When gaseous AlCl(NiPr2) (name: chloro(diisopropylamido)aluminium) is calculated with ωB97X-D3(BJ), the ZPE is 5.391 eV.

We ran ωB97X-D3(BJ) on gaseous TiCl3(OAc)⁻ (doublet, anion of: (acetato)trichlorotitanium) and found that its ZPE is 1.501 eV.

When gaseous HI⁻ (doublet, in loosely held pieces, anion of: hydrogen iodide) is calculated with ωB97X-D3(BJ), the ZPE is 0.037 eV and the ω_harm is 590 cm⁻¹.

We ran ωB97X-D3(BJ) on gaseous NH⁺ (doublet, cation of: imidogen) (remark: a ground state's spin is unsure) and found that its ZPE is 0.185 eV and its ω_harm is 2988 cm⁻¹.

We ran ωB97X-D3(BJ) on gaseous Ge(SiMe3)Cl3⁺ (doublet, cation of: trichloro(trimethylsilyl)germane) and found that its ZPE is 3.150 eV.

When gaseous SnCl3(OAc)⁻ (doublet, anion of: (acetato)trichlorotin) is calculated with ωB97X-D3(BJ), the ZPE is 1.478 eV.

When gaseous HfCp2F⁻ (singlet, anion of: bis(cyclopentadienyl)fluorohafnium) is calculated with ωB97X-D3(BJ), the ZPE is 4.564 eV.

We ran ωB97X-D3(BJ) on gaseous SiCl3(OAc)⁻ (doublet, anion of: (acetato)trichlorosilane) and found that its ZPE is 1.541 eV.

We ran ωB97X-D3(BJ) on gaseous In(acac)⁻ (doublet, anion of: (acetylacetonato)indium) (remark: the ion is at best metastable) and found that its ZPE is 2.965 eV.

When gaseous Y(NH2)2⁺ (singlet, cation of: diamidoyttrium) is calculated with ωB97X-D3(BJ), the ZPE is 1.339 eV, the lowest harmonic frequency is 136 cm⁻¹ and the maximum harmonic wavenumber ν̃_max is 3596 cm⁻¹.

We ran ωB97X-D3(BJ) on gaseous NbOCl⁻ (quartet, anion of: chlorooxoniobium) and found that its ZPE is 0.086 eV.

We ran ωB97X-D3(BJ) on gaseous SnCl3(acac)⁺ (doublet, cation of: (acetylacetonato)trichlorotin) and found that its ZPE is 3.135 eV.

We ran ωB97X-D3(BJ) on gaseous TaCl4(NH2)⁺ (doublet, cation of: amidotetrachlorotantalum) and found that its ZPE is 0.810 eV, its lowest harmonic frequency is 76 cm⁻¹ and its maximum harmonic wavenumber ν̃_max is 3553 cm⁻¹.

When gaseous Ge(SMe)4⁺ (doublet, cation of: tetrakis(methanethiolato)germane) is calculated with ωB97X-D3(BJ), the ZPE is 4.329 eV.

When gaseous Ga(NMe2)2⁻ (singlet, anion of: bis(dimethylamido)gallium) is calculated with ωB97X-D3(BJ), the ZPE is 4.379 eV.

We ran ωB97X-D3(BJ) on gaseous MgFCl (name: chlorofluoromagnesium) and found that its ZPE is 0.092 eV.